According to TASK, the F-decorated V_N near the interface between Si$_{3}$N$_{4}$ and the polar GaN surfaces (5.1 Å inside the a-Si$_{3}$N$_{4}$ layer, measured from interface 1 with the Ga-face (0001) of GaN) (remark: one site in one model; shallow levels aren't counted; includes a wider rearrangement of the stack) has a thermodynamically stable charge state for E$_{F}$ at the GaN valence band maximum of 2 e and a stable charge state at the CBM of GaN of 0.00 e.
At the HSE06 hybrid DFT level, interstitial O near the interface of SiO2 on GaN(1-100) (5.4 Å into the GaN from interface 1, bonded to 4 Ga at charge +2, bonded to 1 Ga + 1 N at charge 0) (remark: one site in one model; shallow levels aren't counted; includes a wider rearrangement of the stack; the defect moves or rebonds away from this site) shows a thermodynamically stable charge state for E$_{F}$ at the GaN valence band maximum of 2 e and a stable charge state at the CBM of GaN of 0.00 e.
At the r2SCAN meta-GGA level, a near-interface N vacancy complexed with 2 H atoms at Al$_{2}$SiO$_{5}$/GaN(0001) (1.5 Å deep in GaN, interface 1, Ga-face (0001) GaN/Al$_{2}$SiO$_{5}$) (remark: one site in one model; shallow levels aren't counted; the passivant doesn't stay bonded at the defect; the defect moves or rebonds away from this site; includes a wider rearrangement of the stack; its depth differs with its charge) shows a thermodynamically stable charge state for E$_{F}$ at the GaN valence band maximum of 5 e and a stable charge state at the CBM of GaN of 1 e.
According to HSE06 hybrid DFT, Si on Ga's site with added H near the interface of Al2O3 on GaN(0001) (0.9 Å deep in GaN, interface 1, Ga-face (0001) GaN/Al$_{2}$O$_{3}$) (remark: one site in one model; shallow levels aren't counted; the passivant doesn't stay bonded at the defect) has a thermodynamically stable charge state for E$_{F}$ at the GaN valence band maximum of 2 e and a stable charge state at the CBM of GaN of 0.00 e.